Relaxed structures from a DFT study of interstitial H near the interface of HfO2 on GaN(0001)

They can include metastable forms and reference structures, such as a clean host or a free molecule. Learned potentials proposed many of the starting structures, and made any amorphous part.

A periodic cell (Ga75H5Hf36N75O73, charge -1), relaxed in r2SCAN:
264
Lattice="11.4785 0 0 -0.4415 11.47 0 0.3635 -0.1144 23.3649" pbc="T T T"
N 1.801 6.925 0.027
N 0.944 10.333 0.005
N 6.731 0.452 0.066
N 8.956 2.62 0.075
N 5.774 3.397 0.071
N 2.578 3.951 0.111
N 10.968 4.728 0.123
N 4.876 6.416 0.126
N 10.29 7.896 0.103
N 4.252 9.407 0.1
N 0.565 1.635 0.18
N 7.035 8.637 0.203
N 8.016 5.652 0.267
N 9.319 10.942 0.313
N 3.672 0.949 0.392
Ga 4.368 4.601 0.711
Ga 0.66 8.456 0.713
Ga 8.842 9.08 0.722
Ga 8.487 0.868 0.771
Ga 10.731 2.933 0.818
Ga 7.547 3.802 0.768
Ga 1.26 5.239 0.768
Ga 9.85 6.13 0.812
Ga 5.88 10.1 0.808
Ga 2.778 10.525 0.762
Ga 5.386 1.636 0.861
Ga 2.259 2.184 0.898
Ga 6.625 6.875 0.939
Ga 3.472 7.695 0.874
Ga -0.346 11.419 0.952
H 2.265 8.873 1.329
N 8.472 0.77 2.744
N 7.578 3.82 2.747
N 4.449 4.575 2.717
N 1.36 5.325 2.745
N 0.473 8.385 2.749
N 8.88 9.143 2.727
N 5.388 1.551 2.8
N 2.272 2.267 2.837
N 10.679 3.013 2.791
N 9.778 6.103 2.773
N 6.674 6.859 2.848
N 3.606 7.604 2.834
N 5.824 9.982 2.777
N 2.734 10.699 2.786
N -0.371 11.421 2.861
Ga 6.713 0.275 3.415
Ga 3.617 0.992 3.408
Ga 8.904 2.542 3.403
Ga 5.8 3.341 3.386
Ga 2.698 4.07 3.392
Ga 11.091 4.813 3.405
Ga 8.025 5.591 3.419
Ga 4.899 6.332 3.425
Ga 1.802 7.119 3.387
Ga 10.209 7.894 3.393
Ga 7.126 8.674 3.398
Ga 4.052 9.42 3.392
Ga 0.984 10.138 3.415
Ga 9.316 10.918 3.399
Ga 0.508 1.751 3.452
N 5.809 3.312 5.349
N 6.706 0.24 5.365
N 3.607 0.999 5.368
N 0.499 1.762 5.399
N 8.902 2.529 5.372
N 2.707 4.07 5.361
N 11.094 4.821 5.376
N 8.016 5.593 5.379
N 4.919 6.351 5.382
N 1.815 7.113 5.365
N 10.207 7.884 5.371
N 7.131 8.652 5.365
N 4.05 9.407 5.362
N 0.951 10.163 5.382
N 9.327 10.929 5.362
Ga 8.465 0.739 6.007
Ga 5.378 1.514 5.967
Ga 2.277 2.274 5.977
Ga 10.662 3.044 6.027
Ga 7.577 3.807 5.992
Ga 4.478 4.573 5.988
Ga 1.379 5.336 6.005
Ga 9.78 6.104 6.014
Ga 6.683 6.873 6.004
Ga 3.585 7.628 5.989
Ga 0.492 8.382 6.01
Ga 8.889 9.153 6.022
Ga 5.809 9.922 5.995
Ga 2.723 10.678 5.986
Ga 11.095 11.438 5.994
N 5.387 1.494 7.911
N 2.278 2.27 7.927
N 7.587 3.798 7.948
N 4.489 4.57 7.935
N 2.716 10.675 7.941
N 11.534 -0.017 7.953
N 8.467 0.723 7.966
N 10.67 3.046 8.007
N 1.38 5.331 7.979
N 9.776 6.099 7.982
N 6.679 6.875 7.972
N 3.579 7.625 7.96
N 0.484 8.38 7.977
N 8.891 9.157 7.986
N 5.804 9.912 7.95
Ga 3.618 0.999 8.53
Ga 5.808 3.274 8.532
Ga 2.728 4.047 8.546
Ga 6.692 0.215 8.585
Ga 0.532 1.749 8.595
Ga 8.892 2.503 8.583
Ga 11.095 4.845 8.642
Ga 8.002 5.593 8.588
Ga 4.905 6.355 8.591
Ga 1.819 7.12 8.605
Ga 10.194 7.881 8.648
Ga 7.125 8.663 8.637
Ga 4.043 9.408 8.59
Ga 0.94 10.18 8.561
Ga 9.352 10.928 8.643
N 6.698 0.199 10.534
N 3.64 1.004 10.455
N 5.814 3.253 10.458
N 2.764 4.032 10.484
N 7.977 5.582 10.54
N 4.029 9.413 10.549
N 0.932 10.191 10.499
N 0.563 1.76 10.572
N 8.891 2.477 10.556
N 4.878 6.353 10.561
N 1.796 7.112 10.592
N 10.182 7.875 10.612
N 7.114 8.677 10.593
N 9.374 10.931 10.611
N 11.102 4.853 10.659
Ga 2.369 2.262 11.128
Ga 10.67 3.023 11.079
Ga 7.548 3.777 11.058
Ga 4.527 4.526 11.123
Ga 1.469 5.273 11.14
Ga 6.666 6.891 11.145
Ga 0.465 8.443 11.126
Ga 2.705 10.714 11.08
Ga 8.437 0.665 11.18
Ga 5.391 1.491 11.154
Ga 3.564 7.653 11.191
Ga 11.577 -0.027 11.258
Ga 9.698 6.115 11.31
Ga 5.767 9.939 11.275
Ga 8.875 9.156 11.354
O 10.591 2.792 12.929
O 7.516 3.661 12.925
O 4.816 4.22 12.944
O 2.076 5.255 12.946
H 8.854 9.241 12.904
O 2.498 11.02 12.861
O 5.353 1.288 12.954
O 2.506 2.379 13.019
O 6.415 6.895 12.985
O 0.623 8.615 13
O 0.327 0.071 13.128
O 8.299 0.6 13.104
O 9.242 6.221 13.086
O 3.387 7.862 13.075
O 5.631 9.922 13.133
Hf 8.814 2.455 13.92
Hf 1.536 7.031 13.892
Hf 0.695 1.924 13.987
Hf 6.461 5.099 14.089
Hf 3.917 0.824 14.163
Hf 5.139 8.034 14.179
Hf 3.364 4.334 14.344
Hf 1.234 10.184 14.342
O 4.715 6.03 14.61
O 11.444 5.968 14.68
Hf 6.89 11.068 14.654
Hf 9.439 6.169 15.027
O 6.825 8.985 14.966
O 8.95 4.093 15.069
O 1.875 0.794 15.15
O 1.492 3.405 15.189
O 3.09 10.439 15.159
O 10.464 1.826 15.359
O 2.426 5.895 15.429
O 5.567 0.394 15.531
O 7.761 1.689 15.534
O 3.976 2.531 15.452
O 1.473 8.263 15.475
O 7.441 6.319 15.581
O 6.041 4.084 15.764
O -0.146 10.14 15.801
O 8.557 10.699 15.86
O 4.307 8.376 16.105
O 9.696 7.923 16.229
Hf 0.703 4.93 16.334
Hf 10.714 0.162 16.668
Hf 6 2.217 16.704
Hf 7.831 8.81 16.656
Hf 4.205 10.394 16.846
Hf 9.369 3.124 16.925
O 10.008 5.239 16.867
Hf 2.51 2.197 17.05
Hf 2.991 7.133 16.988
O 6.251 10.175 17.102
Hf -0.003 8.577 17.203
O 4.649 5.828 17.285
O 2.416 4.329 17.386
Hf 6.672 5.449 17.426
O 0.846 1.153 17.55
O 0.728 6.582 17.512
O 7.532 3.443 17.595
O 11.411 3.538 17.568
O 3.561 0.511 17.681
O 6.877 7.493 17.908
O 2.047 8.904 17.854
O 9.796 1.415 18.034
O 4.438 2.838 18.09
O 10.63 10.2 18.188
O 6.106 0.905 18.332
O 8.192 9.561 18.653
Hf 3.818 4.737 18.806
O 8.434 5.81 18.81
O 4.434 9.802 18.817
Hf 10.413 5.648 18.868
O 3.105 6.742 19.032
O 10.447 7.673 19.098
Hf 11.539 2.243 19.187
O 5.865 4.863 19.249
Hf 6.372 10.556 19.155
O 2.176 2.595 19.3
Hf 4.296 1.169 19.615
O 10.079 3.717 19.602
Hf 7.895 7.581 19.728
Hf 2.851 8.937 19.706
Hf 9.634 10.466 19.938
O 11.333 0.585 20.333
O 2.346 10.75 20.305
O 8.339 0.152 20.412
O 6.43 8.913 20.435
O 1.449 5.053 20.567
O 5.692 0.055 20.72
O 5.543 2.508 20.675
O 1.342 7.87 20.788
O 3.934 4.688 20.97
O 9.04 8.731 20.998
O 10.115 5.895 21.055
O 3.99 7.916 21.107
Hf 6.158 4.418 21.169
O 6.909 6.443 21.18
O 11.183 9.86 21.174
O 11.691 2.874 21.269
O 7.937 3.406 21.254
Hf 10.854 7.848 21.324
O 2.976 1.487 21.361
Hf 2.635 6.423 21.376
Hf 7.076 1.329 21.473
Hf 2.163 3.33 21.456
Hf 1.438 -0.044 21.593
Hf 9.993 3.916 21.654
Hf 5.756 8.044 22.087
H 8.265 5.774 22.642
H 3.988 0.924 22.738
H 9.777 10.83 22.665

A periodic cell (Ga75H5Hf36N75O73, charge -1), relaxed in r2SCAN:
264
Lattice="11.4785 0 0 -0.4415 11.47 0 0.3635 -0.1144 23.3649" pbc="T T T"
N 6.697 0.451 0.071
N 8.922 2.638 0.076
N 5.75 3.438 0.084
N 2.536 4.053 0.101
N 10.948 4.762 0.148
N 10.239 7.897 0.095
N 0.988 10.279 0.112
N 0.574 1.696 0.183
N 4.824 6.44 0.182
N 6.967 8.697 0.185
N 7.976 5.686 0.271
N 1.803 7.038 0.287
N 4.111 9.367 0.325
N 9.321 10.974 0.304
N 3.647 1.027 0.379
Ga 4.352 4.624 0.743
Ga 0.525 8.461 0.732
Ga 8.797 9.109 0.682
Ga 8.465 0.881 0.776
Ga 5.382 1.673 0.85
Ga 10.699 2.962 0.814
Ga 7.528 3.837 0.769
Ga 9.801 6.143 0.819
Ga 2.764 10.647 0.8
Ga 2.237 2.264 0.916
Ga 1.204 5.268 0.879
Ga 6.583 6.93 0.89
Ga 5.836 10.108 0.869
Ga -0.337 11.461 0.928
Ga 3.525 7.621 0.994
N 8.45 0.792 2.747
N 4.421 4.604 2.746
N 0.488 8.429 2.738
N 8.864 9.169 2.709
N 0.052 -0.013 2.849
N 5.365 1.572 2.796
N 2.257 2.298 2.849
N 10.652 3.037 2.796
N 7.556 3.847 2.753
N 1.327 5.335 2.824
N 9.756 6.131 2.786
N 6.644 6.893 2.83
N 5.806 10.009 2.82
N 2.705 10.705 2.787
N 3.551 7.651 2.905
Ga 6.697 0.307 3.431
Ga 3.598 1.015 3.415
Ga 8.88 2.565 3.408
Ga 5.781 3.363 3.395
Ga 2.682 4.09 3.438
Ga 11.046 4.827 3.439
Ga 7.992 5.626 3.418
Ga 4.885 6.364 3.445
Ga 1.762 7.135 3.434
Ga 10.195 7.927 3.385
Ga 7.118 8.691 3.406
Ga 4.037 9.456 3.429
Ga 0.95 10.18 3.431
Ga 9.299 10.942 3.392
Ga 0.482 1.78 3.457
N 6.69 0.261 5.376
N 3.59 1.013 5.368
N 0.481 1.781 5.404
N 8.884 2.546 5.377
N 5.793 3.329 5.355
N 2.691 4.086 5.392
N 11.068 4.836 5.4
N 7.996 5.615 5.381
N 4.902 6.374 5.395
N 1.79 7.131 5.396
N 10.195 7.906 5.363
N 7.119 8.67 5.372
N 4.033 9.431 5.386
N 0.933 10.183 5.39
N 9.312 10.947 5.359
Ga 11.516 -0.012 6.005
Ga 8.451 0.756 6.016
Ga 5.362 1.531 5.978
Ga 2.259 2.285 5.99
Ga 10.642 3.058 6.044
Ga 7.563 3.825 5.998
Ga 4.466 4.591 6.002
Ga 1.355 5.35 6.029
Ga 9.759 6.127 6.023
Ga 6.67 6.893 6.018
Ga 3.567 7.648 6.007
Ga 0.471 8.404 6.03
Ga 8.877 9.174 6.028
Ga 5.798 9.942 6.008
Ga 2.704 10.696 6.005
N 5.376 1.503 7.917
N 2.265 2.276 7.933
N 4.481 4.581 7.942
N 11.52 -0.006 7.962
N 8.456 0.731 7.972
N 10.657 3.055 8.019
N 7.579 3.808 7.951
N 1.365 5.34 7.995
N 9.764 6.113 7.988
N 6.67 6.887 7.982
N 3.567 7.636 7.971
N 0.468 8.392 7.99
N 8.882 9.169 7.991
N 5.794 9.924 7.959
N 2.702 10.684 7.951
Ga 3.607 1.008 8.538
Ga 5.801 3.284 8.537
Ga 6.683 0.225 8.601
Ga 0.52 1.759 8.609
Ga 8.88 2.508 8.598
Ga 2.72 4.054 8.55
Ga 7.993 5.6 8.599
Ga 4.896 6.365 8.6
Ga 1.806 7.13 8.616
Ga 7.116 8.677 8.649
Ga 4.035 9.419 8.602
Ga 0.926 10.191 8.574
Ga 11.079 4.855 8.658
Ga 10.179 7.89 8.664
Ga 9.338 10.94 8.659
N 6.691 0.203 10.548
N 3.634 1.004 10.454
N 5.813 3.258 10.457
N 2.764 4.03 10.481
N 7.975 5.58 10.548
N 0.924 10.191 10.507
N 0.557 1.762 10.581
N 8.884 2.472 10.566
N 4.874 6.359 10.562
N 1.79 7.114 10.596
N 10.172 7.874 10.625
N 7.107 8.686 10.601
N 4.026 9.418 10.556
N 9.363 10.936 10.625
N 11.094 4.855 10.672
Ga 2.367 2.262 11.132
Ga 10.661 3.023 11.093
Ga 7.544 3.772 11.071
Ga 4.525 4.531 11.124
Ga 1.468 5.269 11.139
Ga 6.664 6.895 11.139
Ga 0.457 8.441 11.134
Ga 2.699 10.717 11.083
Ga 8.425 0.664 11.219
Ga 5.382 1.499 11.156
Ga 3.56 7.656 11.195
Ga 11.57 -0.027 11.265
Ga 9.688 6.115 11.336
Ga 5.76 9.946 11.298
Ga 8.869 9.159 11.369
O 5.334 1.309 12.949
O 10.586 2.776 12.938
O 7.534 3.639 12.933
O 4.852 4.226 12.934
O 2.109 5.243 12.924
H 8.861 9.235 12.916
O 2.51 11.008 12.864
O 2.518 2.362 13.012
O 6.442 6.892 12.974
O 0.624 8.595 13.003
O 0.337 0.052 13.129
O 8.279 0.584 13.146
O 9.225 6.205 13.113
O 3.398 7.851 13.071
O 5.625 9.92 13.158
Hf 8.822 2.427 13.948
Hf 1.551 7.002 13.877
Hf 0.699 1.906 13.985
Hf 6.504 5.108 14.074
Hf 3.922 0.817 14.168
Hf 5.164 8.032 14.167
Hf 3.399 4.318 14.337
Hf 1.246 10.163 14.332
O 4.754 6.026 14.602
O 11.462 5.932 14.652
Hf 6.896 11.018 14.74
O 6.888 8.936 14.945
O 1.523 3.392 15.143
O 8.957 4.081 15.085
Hf 9.479 6.152 15.055
O 1.887 0.796 15.159
O 3.083 10.43 15.162
O 10.474 1.779 15.35
O 2.449 5.859 15.393
O 5.557 0.404 15.531
O 3.987 2.526 15.468
O 1.527 8.244 15.456
O 7.791 1.685 15.6
O 7.476 6.333 15.615
O 6.065 4.077 15.734
O -0.098 10.117 15.813
O 8.592 10.643 15.874
O 4.359 8.372 16.067
Hf 0.728 4.877 16.313
O 9.741 7.878 16.297
Hf 10.725 0.112 16.666
Hf 5.997 2.226 16.677
Hf 7.856 8.727 16.664
Hf 9.365 3.099 16.944
O 10.066 5.186 16.876
Hf 3.009 7.131 16.927
Hf 4.177 10.353 16.854
Hf 2.486 2.168 17.049
O 6.27 10.205 17.009
O 4.656 5.791 17.249
Hf 0.135 8.58 17.243
O 2.432 4.282 17.371
Hf 6.654 5.458 17.406
O 0.78 6.56 17.413
O 11.467 3.407 17.469
O 0.872 1.06 17.574
O 7.534 3.487 17.611
O 3.598 0.522 17.7
O 2.181 8.9 17.843
O 6.785 7.506 17.929
O 9.792 1.374 18.036
O 4.45 2.838 18.12
O 10.632 10.156 18.19
O 6.177 0.935 18.312
O 8.188 9.541 18.629
Hf 3.808 4.755 18.804
Hf 10.429 5.709 18.838
O 8.491 5.949 18.762
O 4.515 9.759 18.79
O 3.031 6.688 18.924
O 10.858 7.676 19.147
Hf 6.411 10.578 19.082
Hf 11.507 2.188 19.154
O 2.09 2.652 19.326
O 5.868 4.92 19.265
O 10.095 3.753 19.506
Hf 4.399 1.208 19.579
Hf 7.729 7.554 19.812
Hf 3.069 8.719 19.813
Hf 9.651 10.401 19.931
O 2.219 10.493 20.208
O 11.427 0.487 20.287
O 8.408 0.141 20.417
O 6.439 9 20.466
O 5.766 0.082 20.671
O 5.616 2.505 20.667
O 1.401 5.03 20.796
O 3.901 4.514 20.946
O 9.089 8.595 20.877
O 10.111 5.884 21.024
O 4.169 7.271 20.974
O 1.533 7.806 21.041
O 11.593 2.807 21.236
O 7.942 3.442 21.242
Hf 6.113 4.444 21.176
O 2.996 1.362 21.266
O 6.852 6.455 21.253
Hf 10.959 7.783 21.277
H 4.2 9.464 21.267
O 11.13 9.794 21.28
Hf 2.084 3.208 21.432
Hf 7.135 1.327 21.454
Hf 1.063 11.259 21.496
Hf 9.965 3.929 21.59
Hf 2.659 6.238 21.679
Hf 5.524 8.239 22.037
H 8.237 5.792 22.64
H 3.946 0.986 22.721
H 9.776 10.888 22.656

A periodic cell (Ga75H5Hf36N75O73, charge +1), relaxed in HSE06:
264
Lattice="11.4785 0 0 -0.4415 11.47 0 0.3635 -0.1144 23.3649" pbc="T T T"
N 6.731 0.501 0.065
N 0.635 1.799 0.15
N 8.954 2.735 0.091
N 5.773 3.507 0.107
N 10.279 7.954 0.071
N 1.01 10.355 0.085
N 2.605 4.1 0.21
N 4.887 6.497 0.19
N 7.032 8.716 0.198
N 4.183 9.44 0.206
N 3.674 1.093 0.327
N 11.078 4.905 0.341
N 8.029 5.725 0.284
N 1.89 7.138 0.262
N 9.365 11.053 0.276
Ga 0.566 8.528 0.714
Ga 8.858 9.184 0.688
Ga 2.82 10.702 0.749
Ga 8.496 0.954 0.768
Ga 5.407 1.735 0.848
Ga 10.734 3.023 0.809
Ga 7.539 3.892 0.815
Ga 4.402 4.683 0.796
Ga 5.863 10.153 0.839
Ga 0.146 0.078 0.919
Ga 9.811 6.259 0.877
Ga 2.299 2.324 0.962
Ga 1.402 5.398 0.99
Ga 6.657 6.952 0.972
Ga 3.594 7.743 0.971
N 8.491 0.856 2.728
N 0.53 8.487 2.718
N 8.911 9.229 2.697
N 2.753 10.757 2.742
N 0.093 0.057 2.826
N 5.399 1.625 2.783
N 10.699 3.11 2.775
N 7.592 3.903 2.771
N 4.47 4.667 2.776
N 9.793 6.193 2.807
N 5.85 10.06 2.789
N 2.3 2.346 2.874
N 1.397 5.416 2.892
N 6.691 6.944 2.867
N 3.607 7.721 2.879
Ga 6.736 0.358 3.416
Ga 3.639 1.056 3.42
Ga 8.926 2.621 3.41
Ga 5.818 3.41 3.415
Ga 10.243 7.994 3.398
Ga 7.162 8.757 3.411
Ga 4.084 9.521 3.425
Ga 0.995 10.243 3.409
Ga 9.34 11.005 3.383
Ga 0.519 1.843 3.465
Ga 2.737 4.138 3.474
Ga 11.098 4.893 3.455
Ga 8.036 5.673 3.457
Ga 4.918 6.427 3.47
Ga 1.822 7.224 3.457
N 9.348 10.994 5.342
N 6.725 0.305 5.358
N 3.625 1.052 5.363
N 0.512 1.83 5.399
N 8.922 2.592 5.368
N 5.827 3.369 5.362
N 2.73 4.127 5.411
N 11.104 4.883 5.402
N 8.03 5.658 5.397
N 4.934 6.422 5.404
N 1.832 7.189 5.402
N 10.232 7.955 5.361
N 7.154 8.717 5.365
N 4.069 9.479 5.374
N 0.969 10.233 5.365
Ga 11.55 0.033 5.993
Ga 8.485 0.8 6.004
Ga 5.396 1.569 5.976
Ga 2.293 2.323 5.992
Ga 10.675 3.103 6.046
Ga 7.597 3.864 6.003
Ga 4.504 4.635 6.013
Ga 1.393 5.399 6.027
Ga 9.795 6.174 6.027
Ga 6.702 6.941 6.023
Ga 3.606 7.699 6.018
Ga 0.506 8.457 6.025
Ga 8.909 9.221 6.021
Ga 5.833 9.988 6.003
Ga 2.737 10.738 6
N 11.546 0.026 7.945
N 5.401 1.533 7.91
N 2.29 2.305 7.931
N 7.603 3.838 7.949
N 4.508 4.613 7.947
N 5.82 9.952 7.949
N 2.728 10.714 7.942
N 8.482 0.765 7.957
N 10.682 3.086 8.014
N 1.391 5.373 7.987
N 9.787 6.146 7.983
N 6.693 6.919 7.978
N 3.595 7.669 7.972
N 0.494 8.426 7.977
N 8.903 9.201 7.978
Ga 3.634 1.037 8.529
Ga 5.825 3.312 8.532
Ga 2.743 4.085 8.539
Ga 6.709 0.253 8.581
Ga 0.544 1.788 8.597
Ga 8.903 2.54 8.586
Ga 11.103 4.886 8.642
Ga 8.014 5.633 8.588
Ga 4.922 6.397 8.6
Ga 1.831 7.163 8.602
Ga 10.203 7.925 8.645
Ga 7.139 8.703 8.643
Ga 4.061 9.45 8.594
Ga 0.95 10.222 8.556
Ga 9.363 10.97 8.634
N 3.653 1.024 10.448
N 6.711 0.215 10.525
N 5.827 3.276 10.453
N 2.775 4.051 10.471
N 7.984 5.602 10.534
N 4.041 9.434 10.549
N 0.941 10.209 10.486
N 0.572 1.78 10.574
N 8.898 2.496 10.557
N 4.888 6.376 10.562
N 1.804 7.132 10.581
N 10.19 7.9 10.602
N 7.122 8.693 10.597
N 9.382 10.954 10.598
N 11.107 4.872 10.651
Ga 5.407 1.511 11.134
Ga 2.382 2.282 11.109
Ga 10.676 3.044 11.07
Ga 7.558 3.799 11.055
Ga 4.535 4.547 11.104
Ga 1.475 5.29 11.107
Ga 6.676 6.905 11.149
Ga 0.475 8.46 11.106
Ga 2.712 10.733 11.054
Ga 11.586 -0.016 11.233
Ga 8.446 0.681 11.171
Ga 3.569 7.672 11.18
Ga 9.704 6.139 11.29
Ga 8.885 9.178 11.341
Ga 5.778 9.957 11.273
O 2.492 11.007 12.839
O 5.38 1.267 12.928
O 10.587 2.77 12.921
O 7.513 3.65 12.923
O 4.804 4.205 12.928
O 2.062 5.239 12.918
H 8.864 9.271 12.897
O 2.511 2.361 13.002
O 6.402 6.849 12.99
O 0.634 8.596 12.98
O 0.335 0.031 13.112
O 8.3 0.583 13.106
O 9.241 6.231 13.06
O 3.384 7.836 13.067
O 5.647 9.91 13.136
Hf 0.687 1.876 13.933
Hf 8.813 2.437 13.901
Hf 1.519 6.997 13.87
Hf 3.956 0.766 14.113
Hf 6.424 5.058 14.09
Hf 5.124 7.987 14.169
Hf 3.328 4.292 14.296
Hf 1.237 10.149 14.308
O 4.695 5.991 14.615
Hf 6.902 11.005 14.628
O 11.418 5.936 14.652
Hf 9.409 6.153 14.991
O 6.824 8.938 14.956
O 1.899 0.783 15.148
O 1.467 3.354 15.126
O 8.946 4.058 15.057
O 3.102 10.388 15.114
O 10.472 1.776 15.343
O 4.016 2.462 15.399
O 2.395 5.84 15.39
O 1.444 8.237 15.448
O 5.588 0.329 15.521
O 7.764 1.685 15.561
O 7.412 6.268 15.598
O 5.999 4.039 15.784
O -0.111 10.142 15.799
O 8.564 10.652 15.877
O 4.279 8.295 16.098
O 9.693 7.893 16.223
Hf 0.667 4.863 16.273
Hf 7.816 8.738 16.649
Hf 10.704 0.132 16.657
Hf 6.009 2.156 16.686
O 9.946 5.245 16.821
Hf 4.195 10.293 16.807
Hf 2.536 2.08 16.879
Hf 9.303 3.074 16.914
Hf 2.965 7.019 16.982
Hf 0.031 8.526 17.139
O 6.249 10.115 17.089
O 2.399 4.162 17.26
O 4.552 5.732 17.325
Hf 6.571 5.398 17.423
O 0.768 6.511 17.414
O 0.874 1.226 17.622
O 7.477 3.403 17.602
O 11.296 3.594 17.608
O 3.53 0.375 17.654
O 2.065 8.801 17.85
O 6.814 7.444 17.917
O 9.791 1.376 18.009
O 4.256 2.654 18.163
O 10.644 10.145 18.166
O 6.11 0.859 18.352
O 8.204 9.467 18.642
Hf 3.654 4.576 18.835
Hf 10.32 5.562 18.777
O 8.367 5.777 18.797
O 4.438 9.743 18.804
O 2.98 6.588 19.085
O 10.627 7.54 19.099
Hf 6.391 10.475 19.108
Hf 11.5 2.289 19.207
O 5.742 4.709 19.242
O 1.863 3.246 19.543
O 9.892 3.639 19.526
Hf 4.307 0.944 19.585
Hf 7.819 7.515 19.746
Hf 2.881 8.775 19.689
Hf 9.664 10.404 19.905
O 11.401 0.546 20.313
O 2.429 10.629 20.299
O 8.355 0.073 20.383
O 6.446 8.883 20.45
O 5.705 -0.09 20.706
O 5.42 2.358 20.77
O 1.449 7.869 20.945
O 9.088 8.628 20.916
O 3.82 4.644 21.009
O 2.801 1.467 21.128
Hf 5.981 4.291 21.148
O 10 5.812 21.058
O 4.054 7.867 21.115
O 11.208 9.773 21.133
O 7.782 3.246 21.188
O 6.806 6.386 21.196
Hf 10.908 7.733 21.233
O 11.435 2.905 21.333
Hf 7.042 1.207 21.422
O 1.218 5.216 21.372
Hf 9.694 3.85 21.515
Hf 1.044 11.306 21.498
Hf 1.947 3.302 21.594
Hf 2.72 6.407 21.627
Hf 5.781 8.039 22.104
H 9.797 10.967 22.629
H 3.971 1.089 22.679
H 0.216 4.986 22.723
H 8.269 5.848 22.662
